At the DFT (r2SCAN) level, the Ca_Sr defect in Sr2AuCu3Sn4 (C222) (1 out of 6) shows a cell parameter a of 6.447 Å, a unit cell dimension b of 6.447 Å, a cell length c of 10.89 Å, an average distance from the impurity site to the 16 nearest atoms of 3.492 Å and a relative change in volume per atom of -0.746 %.